Calculated properties

r2SCAN predicts that a Zn atom (neighbours O at 1.90, 1.92 and 1.93 Å; H at 1.79 Å; nearest metal In at 2.94 Å; 1.79 Å from the defect) at interstitial H (charge -1; as H on metal; nearest metals Zn at 1.8 Å, In at 1.9 Å, In at 2.8 Å, Ga at 2.8 Å and In at 3.1 Å) in underdense amorphous InGaZnO4 of density 5.24 g/cm³ (remark: such values missed their lab check; a learned potential made the glass; usually not the lowest form at this charge) has a ⁶⁷Zn quadrupole coupling C_Q (eQV_zz/h) of 29.5 MHz and a quadrupole asymmetry parameter η of 0.42.